DFT results

Li$_{60}$Ta$_{11}$AsO$_{60}$ (C2/m) by r2SCAN meta-GGA -> formation enthalpy -2.48 eV/atom
Cs3NbCl8 (P63mc) by r²SCAN+rVV10 -> formation enthalpy -1.97 eV/atom
SrSnO$_2$ (P2$_1$/m) by rev-vdW-DF2 -> formation enthalpy -2.17 eV/atom
BiSbO$_4$ (P2$_1$/c) by r²SCAN+rVV10 -> formation enthalpy -1.56 eV/atom